Compound  Theory  Remark  Thermochemical reaction threshold ΔE(0 K) [eV]
the gas-phase ion-pair formation e⁻ + GaH2Et → GaH2⁻ + C2H5⁺ + e⁻  CCSD(T)//ωB97X-D3(BJ)  not checked against measurements  9.95